formula & space group & system & method & remark & result \\
\hline
omeiite (OsAs$_2$) & - & - & BLYP & doubtful: it includes the strain energy of another functional's geometry & formation energy 0.00 eV/atom \\
tetragonal Fe$_2$CrCSn & P4/mmm & uniaxial [001] strain of +3%, laterally clamped & mBEEF & - & magnetic moment 1.39 μB/atom \\